Computed values

We ran r2SCAN on Ba2Au (space group Fm-3m, No. 225) and found that its 5d-projected local density of states at the Fermi level per eV per barium atom is 1.34 and its 5d-projected local density of states at the Fermi level per eV per gold atom is 0.045.

We ran r2SCAN on ZrAu9 (space group C2/m, No. 12) and found that its 4d-projected local density of states at the Fermi level per eV per zirconium atom is 1.07 and its 5d-projected local density of states at the Fermi level per eV per gold atom is 0.091.

When ScAgSn2 (space group P4/mmm) is calculated with r2SCAN, the 3d-projected local density of states at the Fermi level per eV per scandium atom is 0.71, the 4d-projected local density of states at the Fermi level per eV per silver atom is 0.057, the 5s-projected local density of states at the Fermi level per eV per tin atom is 0.061 and the 5p-projected local density of states at the Fermi level per eV per tin atom is 0.34.

We ran r2SCAN on Ni2PtSi2 (space group P4/mbm) and found that its 3d-projected local density of states at the Fermi level per eV per nickel atom is 0.14, its 5d-projected local density of states at the Fermi level per eV per platinum atom is 0.10 and its 3p-projected local density of states at the Fermi level per eV per silicon atom is 0.11.